DFT results

- C$_3$H$_5$CdCl$_3$N$_2$ (C2/c): HSE06 theoretical band gap 5.27 eV
- KFePO4 (P21/c): HSE06 theoretical band gap 3.75 eV
- C$_{16}$H$_{18}$Cl$_2$N$_2$O$_{10}$Pd (P$\bar{1}$): HSE06 theoretical band gap 3.81 eV
- AlGe$_2$NdO$_7$ (P2$_1$/c): HSE06 (remark: 4f levels left out) theoretical band gap 5.37 eV
- Ni$_2$Sn (P6$_3$/mmc): HSE06 theoretical band gap 0.00 eV
- Co(NH$_3$)$_6$(SeCN)Cl$_2$ (C2/m): HSE06 theoretical band gap 4.20 eV
- InPdY$_2$ (P4/mmm): r2SCAN theoretical band gap 0.00 eV
- BrI$_3$Tc (P2$_1$/m): r2SCAN+rVV10 theoretical band gap 0.54 eV
- CaF$_3$H (Cmce): HSE06 theoretical band gap 9.89 eV
- Ce$_3$O$_{11}$Th$_3$ (Pm): HSE06 theoretical band gap 0.26 eV
- Br$_6$MnPbTl$_2$ (R$\bar{3}$): HSE06 theoretical band gap 3.54 eV
- Fe3OF5 (Pm): HSE06 theoretical band gap 1.03 eV